Q: What does r²SCAN+rVV10//rev-vdW-DF2 give for COH adsorbed on Ir(100) (remark: the same calculation in rev-vdW-DF2 missed its lab check)?
A: The E_form (ref. CH4(g), H2O(g), H2(g)) is 0.73 eV.

Q: What does optB88-vdW//rev-vdW-DF2 give for additional Al adatom on Rh(111) already carrying 11.4 Al atoms/nm² (supercell area of 1.57 nm²) (remark: the same calculation in rev-vdW-DF2 missed its lab check on clean surfaces; the surface itself rearranges; the layer has a lower arrangement that the search missed; the search may have missed a lower arrangement of the layer)?
A: The formation energy with solid elemental Al as reference is -0.79 eV.

Q: What does r²SCAN+rVV10//rev-vdW-DF2 give for CH3CHI on the DMBD-covered Ru(0001) surface (1.3 DMBD nm⁻²) (1.59 nm² cell, dmbd: 2,3-dimethylbutadiene) (remark: the same calculation in rev-vdW-DF2 missed its lab check on clean surfaces)?
A: The E_form (ref. CH4(g), HI(g), H2(g)) is 2.10 eV.